Relaxed structures from a DFT study of Al(dmap) adsorbed on Al-terminated Ni2Al3(10-11)

They can include metastable forms and reference structures, such as a clean host or a free molecule. Learned potentials proposed many of the starting structures, and made any amorphous part.

A slab (Al61C5H12NNi30O), relaxed in rev-vdW-DF2 with the first 50 atoms held:
110
Lattice="11.7163 0 0 -5.5533 10.3166 0 0 0 27.5" pbc="T T F"
Al 5.361 1.13 6
Al 1.908 3.193 6
Al -1.546 5.256 6
Al 6.716 7.32 6
Al 3.262 9.383 6
Al 2.685 0.572 6.107
Al 8.154 1.882 6.054
Al -0.769 2.635 6.107
Al 4.7 3.946 6.054
Al 7.493 4.698 6.107
Al 1.246 6.009 6.054
Al 4.039 6.762 6.107
Al -2.208 8.072 6.054
Al 0.585 8.825 6.107
Al 6.055 10.136 6.054
Ni 9.837 0.777 7.418
Ni 6.383 2.841 7.418
Ni 2.929 4.904 7.418
Ni -0.524 6.967 7.418
Ni -3.978 9.031 7.418
Ni 7.162 0.221 7.528
Ni 3.708 2.284 7.528
Ni 0.254 4.348 7.528
Ni -3.2 6.411 7.528
Ni 5.063 8.474 7.528
Al 2.598 0.427 8.839
Al -0.856 2.49 8.839
Al 7.407 4.553 8.839
Al 3.953 6.617 8.839
Al 0.499 8.68 8.839
Al 5.391 1.179 8.892
Al 8.184 1.932 8.946
Al 1.937 3.243 8.892
Al 4.73 3.995 8.946
Al -1.517 5.306 8.892
Al 1.276 6.059 8.946
Al 6.746 7.369 8.892
Al -2.178 8.122 8.946
Al 3.292 9.433 8.892
Al 6.085 10.185 8.946
Ni 7.074 0.074 10.257
Ni 3.62 2.138 10.257
Ni 0.166 4.201 10.257
Ni -3.287 6.264 10.257
Ni 4.975 8.328 10.257
Ni 0.945 1.582 10.366
Ni 9.207 3.645 10.366
Ni 5.753 5.708 10.366
Ni 2.299 7.771 10.366
Ni -1.155 9.835 10.366
Al 4.658 3.861 11.639
Al 1.187 5.923 11.633
Al -2.255 7.984 11.638
Al 6.002 10.058 11.638
Al 2.614 0.444 11.71
Al 8.092 1.785 11.682
Al -0.842 2.506 11.704
Al 7.415 4.577 11.707
Al 3.959 6.635 11.701
Al 5.404 1.23 11.785
Al 1.962 3.281 11.771
Al -1.5 5.336 11.758
Al 6.767 7.411 11.773
Al 0.541 8.748 11.777
Al 3.333 9.468 11.772
Ni 0.861 1.393 13.175
Ni 9.102 3.477 13.185
Ni 5.63 5.553 13.172
Ni -0.499 7.015 13.22
Ni 2.17 7.572 13.157
Ni -1.252 9.634 13.177
Ni 9.875 0.894 13.256
Ni 6.462 2.935 13.255
Ni 2.992 4.973 13.259
Ni -3.952 9.119 13.265
Al -0.696 2.699 14.443
Al 4.574 3.666 14.404
Al 1.092 5.721 14.415
Al -2.382 7.813 14.421
Al 3.13 9.409 14.45
Al 5.838 9.87 14.4
Al 2.749 0.611 14.465
Al 5.401 1.072 14.496
Al 1.935 3.15 14.473
Al 7.508 4.783 14.46
Al -1.566 5.237 14.46
Al 4.048 6.86 14.45
Al 6.675 7.316 14.481
Al 8.11 1.816 14.628
Al 0.482 8.626 14.688
Al 6.987 0.035 16.291
O 7.952 1.682 16.545
H -1.842 3.512 17.182
H 9.78 1.023 17.287
C 8.907 1.628 17.615
H 3.853 9.115 17.735
H 2.497 7.976 17.838
C 9.362 3.016 18.021
H 8.498 3.634 18.311
C 2.955 8.856 18.31
N 1.987 9.982 18.277
H 0.341 8.721 18.666
C 8.171 0.927 18.759
H 10.069 2.961 18.864
H 5.619 0.126 19.043
H 7.362 1.595 19.095
C 0.799 9.626 19.088
H 3.227 8.627 19.356
H 8.838 0.721 19.615
H 1.088 9.442 20.137

A slab (Al61C5H12NNi30O), relaxed in rev-vdW-DF2 with the first 50 atoms held:
110
Lattice="11.7163 0 0 -5.5533 10.3166 0 0 0 27.5" pbc="T T F"
Al 5.361 1.13 6
Al 1.908 3.193 6
Al -1.546 5.256 6
Al 6.716 7.32 6
Al 3.262 9.383 6
Al 2.685 0.572 6.107
Al 8.154 1.882 6.054
Al -0.769 2.635 6.107
Al 4.7 3.946 6.054
Al 7.493 4.698 6.107
Al 1.246 6.009 6.054
Al 4.039 6.762 6.107
Al -2.208 8.072 6.054
Al 0.585 8.825 6.107
Al 6.055 10.136 6.054
Ni 9.837 0.777 7.418
Ni 6.383 2.841 7.418
Ni 2.929 4.904 7.418
Ni -0.524 6.967 7.418
Ni -3.978 9.031 7.418
Ni 7.162 0.221 7.528
Ni 3.708 2.284 7.528
Ni 0.254 4.348 7.528
Ni -3.2 6.411 7.528
Ni 5.063 8.474 7.528
Al 2.598 0.427 8.839
Al -0.856 2.49 8.839
Al 7.407 4.553 8.839
Al 3.953 6.617 8.839
Al 0.499 8.68 8.839
Al 5.391 1.179 8.892
Al 8.184 1.932 8.946
Al 1.937 3.243 8.892
Al 4.73 3.995 8.946
Al -1.517 5.306 8.892
Al 1.276 6.059 8.946
Al 6.746 7.369 8.892
Al -2.178 8.122 8.946
Al 3.292 9.433 8.892
Al 6.085 10.185 8.946
Ni 7.074 0.074 10.257
Ni 3.62 2.138 10.257
Ni 0.166 4.201 10.257
Ni -3.287 6.264 10.257
Ni 4.975 8.328 10.257
Ni 0.945 1.582 10.366
Ni 9.207 3.645 10.366
Ni 5.753 5.708 10.366
Ni 2.299 7.771 10.366
Ni -1.155 9.835 10.366
Al 8.102 1.803 11.638
Al 4.644 3.874 11.643
Al 6.018 10.043 11.636
Al 2.618 0.44 11.711
Al -0.833 2.528 11.721
Al 7.422 4.582 11.718
Al -1.495 5.363 11.748
Al 1.166 5.914 11.709
Al 3.976 6.649 11.732
Al -2.249 7.977 11.681
Al 0.515 8.723 11.743
Al 3.327 9.476 11.746
Al 5.409 1.234 11.763
Al 1.969 3.277 11.764
Al 6.773 7.412 11.762
Ni 0.839 1.395 13.149
Ni 2.203 7.607 13.141
Ni 9.9 0.858 13.239
Ni 9.103 3.445 13.19
Ni 5.644 5.517 13.205
Ni -0.477 7.075 13.248
Ni -1.262 9.666 13.205
Ni 6.435 2.952 13.272
Ni 2.944 4.991 13.27
Ni -3.898 9.094 13.29
Al 7.976 1.568 14.399
Al 4.501 3.675 14.412
Al -1.43 5.204 14.409
Al 6.696 7.298 14.444
Al 3.305 9.34 14.428
Al 5.927 9.892 14.409
Al 2.711 0.667 14.456
Al 5.336 1.139 14.456
Al -0.751 2.632 14.508
Al 1.809 3.218 14.458
Al 7.603 4.806 14.47
Al 4.044 6.783 14.519
Al -2.33 7.865 14.605
Al 0.67 8.924 14.569
Al 1.229 5.91 14.703
Al -0.057 7.295 16.41
O -1.876 7.846 16.46
H -4.426 8.69 17.092
H -3.166 6.614 17.512
C -2.648 7.586 17.644
H -1.626 5.046 17.757
C -3.673 8.678 17.892
H -3.183 9.664 17.924
H 0.095 4.702 18.014
C -0.767 5.256 18.409
N -0.458 6.707 18.395
C -1.637 7.517 18.791
H -4.195 8.503 18.846
H 1.568 6.411 18.888
H -1.277 8.538 18.998
H 0.947 8.047 19.235
C 0.705 6.977 19.266
H -0.993 4.929 19.44
H -2.1 7.114 19.711
H 0.492 6.673 20.305

A slab (Al61C5H12NNi30O), relaxed in rev-vdW-DF2 with the first 50 atoms held:
110
Lattice="11.7163 0 0 -5.5533 10.3166 0 0 0 27.5" pbc="T T F"
Al 5.361 1.13 6
Al 1.908 3.193 6
Al -1.546 5.256 6
Al 6.716 7.32 6
Al 3.262 9.383 6
Al 2.685 0.572 6.107
Al 8.154 1.882 6.054
Al -0.769 2.635 6.107
Al 4.7 3.946 6.054
Al 7.493 4.698 6.107
Al 1.246 6.009 6.054
Al 4.039 6.762 6.107
Al -2.208 8.072 6.054
Al 0.585 8.825 6.107
Al 6.055 10.136 6.054
Ni 9.837 0.777 7.418
Ni 6.383 2.841 7.418
Ni 2.929 4.904 7.418
Ni -0.524 6.967 7.418
Ni -3.978 9.031 7.418
Ni 7.162 0.221 7.528
Ni 3.708 2.284 7.528
Ni 0.254 4.348 7.528
Ni -3.2 6.411 7.528
Ni 5.063 8.474 7.528
Al 2.598 0.427 8.839
Al -0.856 2.49 8.839
Al 7.407 4.553 8.839
Al 3.953 6.617 8.839
Al 0.499 8.68 8.839
Al 5.391 1.179 8.892
Al 8.184 1.932 8.946
Al 1.937 3.243 8.892
Al 4.73 3.995 8.946
Al -1.517 5.306 8.892
Al 1.276 6.059 8.946
Al 6.746 7.369 8.892
Al -2.178 8.122 8.946
Al 3.292 9.433 8.892
Al 6.085 10.185 8.946
Ni 7.074 0.074 10.257
Ni 3.62 2.138 10.257
Ni 0.166 4.201 10.257
Ni -3.287 6.264 10.257
Ni 4.975 8.328 10.257
Ni 0.945 1.582 10.366
Ni 9.207 3.645 10.366
Ni 5.753 5.708 10.366
Ni 2.299 7.771 10.366
Ni -1.155 9.835 10.366
Al 1.21 5.925 11.643
Al -2.253 7.989 11.638
Al 5.991 10.059 11.636
Al 2.62 0.465 11.721
Al 5.431 1.226 11.748
Al 8.09 1.801 11.681
Al -0.854 2.514 11.711
Al 4.655 3.83 11.709
Al 7.436 4.588 11.743
Al 3.97 6.652 11.732
Al 6.767 7.421 11.746
Al 0.516 8.707 11.718
Al 1.952 3.287 11.764
Al -1.477 5.348 11.763
Al 3.316 9.477 11.761
Ni 0.83 1.399 13.149
Ni 5.654 5.545 13.142
Ni 6.455 2.933 13.248
Ni 9.109 3.47 13.205
Ni 2.183 7.585 13.205
Ni -3.937 9.123 13.239
Ni -1.281 9.648 13.19
Ni 9.855 0.878 13.29
Ni 2.999 4.958 13.27
Ni -0.451 7.066 13.272
Al 5.259 1.207 14.408
Al 1.102 5.705 14.412
Al 6.658 7.336 14.428
Al -2.399 7.767 14.399
Al 3.252 9.355 14.444
Al 5.9 9.907 14.409
Al 2.673 0.587 14.507
Al -0.698 2.704 14.456
Al 1.976 3.118 14.458
Al -1.528 5.238 14.456
Al 4.056 6.776 14.519
Al 0.628 8.973 14.47
Al 8.029 1.675 14.604
Al 7.539 4.818 14.57
Al 4.62 3.883 14.702
Al 6.448 3.403 16.409
O 7.797 2.063 16.46
H 9.743 0.213 17.091
H 7.316 0.339 17.5
C 7.927 1.254 17.64
H 5.205 0.949 17.744
C 9.372 0.866 17.894
H 10.009 1.763 17.935
H 4.087 2.301 18
C 4.981 1.803 18.397
N 6.113 2.762 18.391
H 9.46 0.317 18.845
C 7.383 2.106 18.789
H 4.889 4.404 18.885
H 8.11 2.906 19.004
H 6.623 4.632 19.24
C 5.795 3.911 19.265
H 4.796 1.446 19.427
H 7.243 1.503 19.706
H 5.625 3.576 20.302

A slab (Al61C5H12NNi30O), relaxed in rev-vdW-DF2 with the first 50 atoms held:
110
Lattice="11.7163 0 0 -5.5533 10.3166 0 0 0 27.5" pbc="T T F"
Al 5.361 1.13 6
Al 1.908 3.193 6
Al -1.546 5.256 6
Al 6.716 7.32 6
Al 3.262 9.383 6
Al 2.685 0.572 6.107
Al 8.154 1.882 6.054
Al -0.769 2.635 6.107
Al 4.7 3.946 6.054
Al 7.493 4.698 6.107
Al 1.246 6.009 6.054
Al 4.039 6.762 6.107
Al -2.208 8.072 6.054
Al 0.585 8.825 6.107
Al 6.055 10.136 6.054
Ni 9.837 0.777 7.418
Ni 6.383 2.841 7.418
Ni 2.929 4.904 7.418
Ni -0.524 6.967 7.418
Ni -3.978 9.031 7.418
Ni 7.162 0.221 7.528
Ni 3.708 2.284 7.528
Ni 0.254 4.348 7.528
Ni -3.2 6.411 7.528
Ni 5.063 8.474 7.528
Al 2.598 0.427 8.839
Al -0.856 2.49 8.839
Al 7.407 4.553 8.839
Al 3.953 6.617 8.839
Al 0.499 8.68 8.839
Al 5.391 1.179 8.892
Al 8.184 1.932 8.946
Al 1.937 3.243 8.892
Al 4.73 3.995 8.946
Al -1.517 5.306 8.892
Al 1.276 6.059 8.946
Al 6.746 7.369 8.892
Al -2.178 8.122 8.946
Al 3.292 9.433 8.892
Al 6.085 10.185 8.946
Ni 7.074 0.074 10.257
Ni 3.62 2.138 10.257
Ni 0.166 4.201 10.257
Ni -3.287 6.264 10.257
Ni 4.975 8.328 10.257
Ni 0.945 1.582 10.366
Ni 9.207 3.645 10.366
Ni 5.753 5.708 10.366
Ni 2.299 7.771 10.366
Ni -1.155 9.835 10.366
Al 8.103 1.803 11.636
Al 4.643 3.874 11.643
Al 6.02 10.045 11.64
Al 2.619 0.444 11.72
Al -0.834 2.526 11.718
Al 7.423 4.583 11.717
Al -1.494 5.362 11.743
Al 1.168 5.913 11.707
Al 3.977 6.648 11.732
Al -2.249 7.975 11.686
Al 0.511 8.714 11.735
Al 3.326 9.476 11.75
Al 5.409 1.23 11.766
Al 1.969 3.279 11.764
Al 6.774 7.414 11.762
Ni 2.21 7.603 13.132
Ni 9.905 0.859 13.241
Ni 0.839 1.4 13.156
Ni 9.098 3.443 13.194
Ni 5.645 5.521 13.2
Ni -0.474 7.066 13.248
Ni -1.265 9.671 13.195
Ni 6.431 2.952 13.266
Ni 2.935 5 13.284
Ni -3.887 9.087 13.309
Al 7.961 1.546 14.386
Al 4.505 3.689 14.412
Al -1.455 5.217 14.403
Al 6.718 7.287 14.443
Al 3.323 9.332 14.436
Al 5.934 9.891 14.413
Al 2.706 0.663 14.474
Al 5.316 1.152 14.463
Al -0.751 2.649 14.498
Al 1.813 3.223 14.457
Al 7.587 4.791 14.47
Al 4.05 6.784 14.521
Al 0.688 8.96 14.512
Al -2.29 7.876 14.635
Al 1.208 5.921 14.725
Al 0.064 7.429 16.436
O -1.81 7.785 16.496
H -4.299 8.824 17.042
H -1.989 9.634 17.423
C -2.232 8.57 17.629
C -3.72 8.432 17.89
H 7.724 7.376 18.033
H 0.124 10.065 17.954
H 1.691 9.287 18.231
N 0.027 8.004 18.469
C 0.654 9.343 18.588
C -1.418 8.053 18.813
H -4.002 9.005 18.788
H -1.744 7.022 19.025
H 1.802 6.996 19
H 0.315 6.037 19.193
C 0.753 7.035 19.32
H 0.633 9.677 19.641
H -1.582 8.668 19.717
H 0.701 7.335 20.381

A slab (Al61C5H12NNi30O), relaxed in rev-vdW-DF2 with the first 50 atoms held:
110
Lattice="11.7163 0 0 -5.5533 10.3166 0 0 0 27.5" pbc="T T F"
Al 5.361 1.13 6
Al 1.908 3.193 6
Al -1.546 5.256 6
Al 6.716 7.32 6
Al 3.262 9.383 6
Al 2.685 0.572 6.107
Al 8.154 1.882 6.054
Al -0.769 2.635 6.107
Al 4.7 3.946 6.054
Al 7.493 4.698 6.107
Al 1.246 6.009 6.054
Al 4.039 6.762 6.107
Al -2.208 8.072 6.054
Al 0.585 8.825 6.107
Al 6.055 10.136 6.054
Ni 9.837 0.777 7.418
Ni 6.383 2.841 7.418
Ni 2.929 4.904 7.418
Ni -0.524 6.967 7.418
Ni -3.978 9.031 7.418
Ni 7.162 0.221 7.528
Ni 3.708 2.284 7.528
Ni 0.254 4.348 7.528
Ni -3.2 6.411 7.528
Ni 5.063 8.474 7.528
Al 2.598 0.427 8.839
Al -0.856 2.49 8.839
Al 7.407 4.553 8.839
Al 3.953 6.617 8.839
Al 0.499 8.68 8.839
Al 5.391 1.179 8.892
Al 8.184 1.932 8.946
Al 1.937 3.243 8.892
Al 4.73 3.995 8.946
Al -1.517 5.306 8.892
Al 1.276 6.059 8.946
Al 6.746 7.369 8.892
Al -2.178 8.122 8.946
Al 3.292 9.433 8.892
Al 6.085 10.185 8.946
Ni 7.074 0.074 10.257
Ni 3.62 2.138 10.257
Ni 0.166 4.201 10.257
Ni -3.287 6.264 10.257
Ni 4.975 8.328 10.257
Ni 0.945 1.582 10.366
Ni 9.207 3.645 10.366
Ni 5.753 5.708 10.366
Ni 2.299 7.771 10.366
Ni -1.155 9.835 10.366
Al 8.095 1.796 11.632
Al 4.654 3.856 11.639
Al 1.192 5.932 11.637
Al 6.011 10.051 11.638
Al 2.607 0.451 11.704
Al -0.848 2.51 11.705
Al 3.969 6.633 11.709
Al -2.268 7.975 11.677
Al 0.511 8.694 11.702
Al 5.408 1.207 11.765
Al 1.959 3.285 11.771
Al 7.447 4.618 11.775
Al -1.477 5.34 11.779
Al 6.758 7.42 11.782
Al 3.316 9.47 11.771
Ni 0.821 1.427 13.172
Ni 6.408 2.887 13.228
Ni 9.078 3.443 13.157
Ni 5.656 5.508 13.176
Ni 2.216 7.584 13.175
Ni -3.905 9.129 13.245
Ni -1.259 9.667 13.182
Ni 9.899 0.843 13.259
Ni 2.957 4.992 13.265
Ni -0.486 7.081 13.255
Al 7.997 1.589 14.41
Al 4.524 3.685 14.42
Al 1.036 5.749 14.4
Al 0.659 8.896 14.439
Al 5.929 9.855 14.405
Al 2.698 0.655 14.457
Al 5.336 1.108 14.476
Al -0.765 2.721 14.46
Al 1.864 3.191 14.475
Al -1.659 5.264 14.47
Al 4.106 6.801 14.466
Al 6.759 7.261 14.495
Al 3.291 9.337 14.473
Al -2.267 7.998 14.598
Al 7.397 4.513 14.676
Al -3.348 6.227 16.288
O -2.377 7.88 16.511
H -0.346 7.837 16.932
C -1.313 7.885 17.475
H -1.236 10.032 17.592
H -0.76 5.82 17.86
H -2.094 4.025 18.015
N -2.795 6.002 18.267
C -1.419 6.58 18.306
C -1.34 9.177 18.276
H 7.94 4.16 18.588
C 8.95 4.581 18.683
H -3.829 7.79 18.754
H -2.277 9.298 18.838
H -0.497 9.202 18.985
H 6.988 6.284 19.069
C 7.976 6.761 19.122
H -1.11 6.742 19.354
H 9.296 4.492 19.727
H -3.39 6.769 20.169
